Simulation summary

According to r²SCAN, a Cu1 O14 S2 Te2 Y2(010) slab (P1̄) (terminated by O over O and Te) has a mean tensile surface stress (τ11 + τ22)/2 of 0.1 N/m.